LaInOSe2 (P4/nmm) by HSE06 + spin-orbit coupling -> undoped conductivity over relaxation time (a, 900 K) 0.00039 ×10¹⁸ per Ω m s, undoped conductivity over relaxation time (c, 900 K) 3.1e-05 ×10¹⁸ per Ω m s